Computed values

1. NiMoO4 (Cmcm), (110) surface, 4.7 Å film: DFT-r2SCAN surface energy 0.68 J m-2
2. intermetallic Nb₃W₄Mo (P4mm), (110) slab, 9.0 Å thick: DFT-PBEsol surface energy 3.04 J m-2